{"formula": "α-cristobalite SiO2(101) at a hydroxyl coverage of 4.9 nm⁻² (one OH per silanol Si)", "case": "reaction O-GeMe3* + H → O-GeMe2* + CH4 (ligand's removal by a hydrogen atom; following O-H* + GeMe4 → O-GeMe3* + CH4; the grafted Ge is bonded to one O of the surface), lateral cell size 1.63 nm²", "xc": "HSE06-D3(BJ)//r²SCAN+rVV10", "calculated electronic gap of the thin slab model with its surface states prior to the reaction step [eV]": 6.81, "highest occupied orbital energy E_HOMO of the unreacted slab (vacuum level at zero) [eV]": -7.92, "E_LUMO of the slab vs. vacuum (before the step) [eV]": -1.11, "calculated gap between the highest occupied and lowest unoccupied levels of the thin slab at the transition state (surface states included) [eV]": 2.24, "calculated final-state band gap Eg of the thin slab (with surface states, without any gas-phase product) [eV]": 2.58, "energy of the slab's highest occupied state with respect to vacuum after reaction and desorption of any gaseous byproduct [eV]": -5.72}
{"formula": "non-crystalline Si3N4 with surface concentrations [NH2] = 4.3 nm⁻² and [NH] = 4.3 nm⁻²", "case": "etch step (*N)SiF3 + HF(g) → *NH + SiF4(g) (HF breaking the last Si-N back bond, with a neighbouring group of the surface as the proton's relay; once the site has reacted with 2 HF), surface Si with pre-reaction bonds to F of 1.57, 1.58 and 1.59 Å and to N of 1.68 Å, of which the 1.68 Å one breaks, lateral cell area 1.16 nm²", "xc": "HSE06-D3(BJ)//r²SCAN+rVV10", "remark": "its edge-sharing tetrahedra may be unusually reactive; one patch of a glass that a learned potential made; one site of one small amorphous model; the reference surface relaxed to a lower form; the surface is metastable, as it has a lower form", "calculated electronic gap of the thin product slab (surface states included, no gas-phase products present) [eV]": 4.48, "slab HOMO energy vs. vacuum after reaction, with any gas-phase product removed [eV]": -5.31, "vacuum-aligned lowest unoccupied level of the product slab, free of gaseous products [eV]": -0.82}